Formula; Symmetry; Case; Functional; Remark; Result; observed
Fe5Si3; No. 193; -; DFT (PBE); -; magnetization M 0.95 μB/atom; saturation moment per atom 0.606 μB (D8_8 (Mn5Si3 type), 0 K)
AlIn3O6; No. 146; -; MACE-MPA-0 (machine-learned potential); -; "second-order elastic constant C44 71.90 GPa; isotropic Poisson ratio (VRH) 0.301; polycrystalline P-wave velocity 6.383 km s⁻¹; transverse elastic wave velocity in the polycrystal 3.403 km s⁻¹; Θ_D (elastic) 495.8 K"; -
CoPdB2; No. 119; -; DFT-LDA; -; DOS within ~0.2 eV of E_F 0.286 states/eV per atom; -
InAg4Mg3; No. 166; -; DFT (r2SCAN); -; DOS within ~0.2 eV of E_F 0.240 states/eV per atom; -
wurtzite ZnS; -; -; r2SCAN+D3(BJ); doubtful: it includes the strain energy of another functional's geometry; ΔH_f -1.03 eV/atom; ZnS (sphalerite, F-43m): formation enthalpy -205.98 kJ/mol (298.15 K)
AlGa5P6; No. 8; +3% biaxial strain in the (001) plane; GFN1-xTB (tight binding); -; "E_strain 14.77 meV per atom; avg. in-plane stress (+ = tension) 3.406 GPa"; -
Ga3InN4; No. 6; -2% uniaxial strain along [010]; DFT (PBE); doubtful; total (electronic + ionic) dielectric constant 12.8; -
PdCo; No. 156; -1.2% uniaxial strain along [0001]; EAM (force field); -; atomic volume 13.1 Å³/atom; -
InLiTe2; No. 156; +2.25% biaxial strain in the (0001) plane; DFT (PBEsol); -; ε_⊥ (normal to the (0001) plane) -1.724 %; -
SbZn3; No. 221; on the lattice of TiZn3; PET-OMAD-S (machine-learned potential); -; K_0 195 GPa; -
SiGe; No. 8; +1.2% biaxial strain in the (001) plane; GFN1-xTB (tight binding); -; atomic volume 23.4 Å³/atom; -
MoCs2Cl6; No. 225; -; DFT (PBEsol); -; K_0 12 GPa; -